DFT results

Task: estimate the DFT-r2SCAN result for monoclinic double perovskite barium neodymium niobate in No. 12.
Answer: highest LO frequency of the IR-active modes 678 cm-1

Task: estimate the DFT-r2SCAN result for Cs3VO(CO3)(O2)2 in No. 8.
Answer: highest LO frequency of the IR-active modes 1607 cm-1

Q: What does DFT-r2SCAN give for osmium ditelluride in No. 58?
A: The highest LO frequency of the IR-active modes is 237 cm-1.

Task: estimate the DFT-r2SCAN result for Li2CdSiO4 in No. 31.
Answer: highest LO frequency of the IR-active modes 988 cm-1

Task: estimate the DFT-r2SCAN result for SrNbSbO6 in No. 163.
Answer: highest LO frequency of the IR-active modes 713 cm-1

Task: estimate the DFT-r2SCAN result for lanthanum calcium oxoborate in No. 8.
Answer: highest LO frequency of the IR-active modes 1354 cm-1

Task: estimate the DFT-r2SCAN result for SrZn2P2 in No. 164.
Answer: highest LO frequency of the IR-active modes 321 cm-1

Q: What does r2SCAN and r2SCAN+rVV10 give for praseodymium tribromide in No. 176?
A: The highest LO frequency of the IR-active modes is 190 cm-1.

Task: estimate the DFT-r2SCAN result for CaTi(PO4)2 in No. 15.
Answer: highest LO frequency of the IR-active modes 1208 cm-1

Task: estimate the DFT-r2SCAN result for barium metatantalate in No. 55.
Answer: highest LO frequency of the IR-active modes 851 cm-1

Q: What does DFT-r2SCAN give for Na2SnTeO6 in No. 14?
A: The highest LO frequency of the IR-active modes is 814 cm-1.

Q: What does DFT-r2SCAN give for MgBeO2 in No. 33?
A: The highest LO frequency of the IR-active modes is 957 cm-1.

Task: estimate the DFT-r2SCAN result for maleevite (BaSi2B2O8).
Answer: highest LO frequency of the IR-active modes 1218 cm-1

Task: estimate the r2SCAN and r2SCAN+rVV10 result for Ba2HoInSe5 in No. 36.
Answer: highest LO frequency of the IR-active modes 251 cm-1

Task: estimate the r2SCAN+U and PBEsol+U result for Nd4Ni3O8 in No. 139.
Answer: highest LO frequency of the IR-active modes 611 cm-1

Task: estimate the DFT-r2SCAN result for zinc silicon nitride in No. 122.
Answer: highest LO frequency of the IR-active modes 1020 cm-1

Q: What does PBEsol+U give for Mg2VO4 in No. 141?
A: The highest LO frequency of the IR-active modes is 815 cm-1.

Task: estimate the DFT-r2SCAN result for lithium hexafluorobismuthate in No. 148.
Answer: highest LO frequency of the IR-active modes 601 cm-1

Task: estimate the r2SCAN+U and HSE06 result for HfVO4 in No. 13.
Answer: highest LO frequency of the IR-active modes 850 cm-1

Q: What does DFT-r2SCAN give for LaYO2Se in No. 11?
A: The highest LO frequency of the IR-active modes is 558 cm-1.

Task: estimate the r2SCAN+U and HSE06 result for Mg2TaVO6 in No. 146.
Answer: highest LO frequency of the IR-active modes 813 cm-1

Q: What does r2SCAN and r2SCAN+rVV10 give for Rb4PbBr6 in No. 167?
A: The highest LO frequency of the IR-active modes is 142 cm-1.

Task: estimate the DFT-r2SCAN result for AgZn2AlO4 in No. 121.
Answer: highest LO frequency of the IR-active modes 795 cm-1

Q: What does DFT-r2SCAN give for lutetium scandium oxide in No. 194?
A: The highest LO frequency of the IR-active modes is 698 cm-1.